Q: What does rev-vdW-DF2 with spin-orbit coupling give for monolayer GaSe-type AlSe on a polar monolayer of CuInP2Se6 (√3×√3 on 1×1 cells, rotated by 30°, the polar layer strained to fit, the polar layer's dipole away from GaSe-type AlSe, which lies on its side without the Cu) (remark: not checked against measurements)?
A: The valence band offset (GaSe-type AlSe's edge minus the polar layer's) is -0.075 eV, the valence band edge of GaSe-type AlSe relative to the vacuum below the polar layer is -5.669 eV, the conduction band offset (GaSe-type AlSe's edge minus the polar layer's) is 1.024 eV and the conduction band edge of GaSe-type AlSe relative to the vacuum below the polar layer is -3.744 eV.